Q: What does PET-OMat-S (machine-learned potential) give for Co2Ni4CuPt3 [No. 5]?
A: The volume is 12.5 Å³ per atom.